Computed values

Formula, Space group, Case, Method, Remark, IP [eV]
CdZnTe2, "I-42d, No. 122", "(110) slab, 4.5 Å film", PBE+D3(BJ), -, 5.37
Sb2SeTe2, "R3m, No. 160", "2D sheet, 1 layer", PBE+D3(BJ), doubtful, 4.88
AlCl3 (aluminum chloride), -, 2D sheet, HSE03, -, 8.80
Hg2Zn3S5, R3m, "(11-20) surface, 5.9 Å film", r²SCAN, -, 6.23
Ca3SnH2, "Cmcm, No. 63", "(110) slab, 20.7 Å film", GGA-PBEsol, -, 2.93
GeBi2Te4, "R-3m, No. 166", "2D sheet, 2 layers", rev-vdW-DF2, -, 5.05
beta-Ga2Se3, Cc, "(010) surface, 17.5 Å film", PBE0@PBE, -, 6.30
KCaCO3F, "P-6m2, No. 187", "(11-20) slab, 12.9 Å film", r2SCAN+D3(BJ)-ATM, -, 6.03